Calculated properties

| formula | space group | case | theory | remark | largest displacement of a host atom [Å] |
|---|---|---|---|---|---|
| In5GaAs5Sb | Cm | neutral interstitial Li atom (Li_i), 36-atom host supercell | DFT (r2SCAN) | - | 0.118 |
| Zn3GeSb4 | I-42m | neutral interstitial Zn (Zn_i), 32-atom host supercell | DFT (r2SCAN) | - | 0.193 |
| Y8As3Te4Se | R-3m | neutral interstitial Te (Te_i), 32-atom host supercell | DFT (r2SCAN) | - | 2.595 |
| Sr2NiAuN | P4/mmm | neutral interstitial H atom (H_i), 30-atom host supercell | DFT (r2SCAN) | - | 0.100 |
| NiGe2 | Fm-3m | neutral H interstitial, 24-atom cell | DFT (r2SCAN) | - | 0.170 |
| Na2YAgI6 | R3 | neutral interstitial O atom (O_i), 30-atom host supercell | DFT (r2SCAN) | - | 1.025 |
| Ba3Ge4 | Cmmm | neutral Ge monovacancy (VGe) (site 1 of 4), 28-atom host supercell | DFT-PBEsol | - | 0.194 |
| YWN3 | Pmc2_1 | neutral N monovacancy (VN) (site 1 of 3), 30-atom host supercell | DFT (r2SCAN) | - | 0.235 |
| Zr3AuC | Cmcm | neutral interstitial H atom (H_i), 30-atom host supercell | DFT (r2SCAN) | - | 0.034 |
| Zr3Pt2PdZn3 | P31m | neutral interstitial B atom (B_i), 27-atom host supercell | DFT (r2SCAN) | - | 0.457 |
| La3Pt4Zn4 | C2/m | neutral interstitial La (La_i), 33-atom host supercell | DFT (r2SCAN) | - | 2.838 |
| Hf4FePt | P4/mcc | neutral interstitial O atom (O_i), 24-atom host supercell | DFT (r2SCAN) | - | 0.207 |
| La6Ga2NO | Fm-3m | neutral interstitial La (La_i), 30-atom host supercell | DFT (r2SCAN) | - | 1.171 |
| Ca4Mg | Cc | neutral interstitial N atom (N_i), 30-atom host supercell | DFT (r2SCAN) | - | 0.324 |
| Mg2FeO4 | I4_1/amd | neutral O monovacancy (VO), 28-atom host supercell | DFT (r2SCAN) | - | 1.015 |
| YCuSe2 | P2_1/c | neutral interstitial Li atom (Li_i), 32-atom host supercell | DFT (r2SCAN) | - | 1.484 |
| Li2CrCl4 | C2/c | neutral interstitial O atom (O_i), 28-atom host supercell | DFT (r2SCAN) | not the ground state | 1.193 |
| SnGeSiO6 | P312 | neutral Li interstitial, 27-atom cell | DFT (r2SCAN) | - | 0.127 |
| In3Ga2Al3P8 | Pm | neutral P interstitial, 32-atom cell | DFT (r2SCAN) | - | 0.944 |
| TiCu2Ge | P4/mmm | neutral interstitial B atom (B_i), 32-atom host supercell | DFT (r2SCAN) | - | 1.310 |
| NbW3S7Se | Cm | neutral interstitial S (S_i), 24-atom host supercell | r²SCAN+D3(BJ) | doubtful: the cells may differ in a second way, such as a distortion that only some of them made, so their differences needn't come from the stated change | 1.043 |
| BaUSi2O8 | Cmcm | neutral interstitial O (O_i), 24-atom host supercell | DFT-PBEsol | - | 0.230 |
| BaInTeO6 | P312 | neutral interstitial In (In_i), 27-atom host supercell | DFT-PBEsol | - | 0.347 |
| Mo5Ag | C2/m | neutral Ag on the Mo site (AgMo) (site 3 of 3), 36-atom host supercell | DFT (r2SCAN) | - | 0.126 |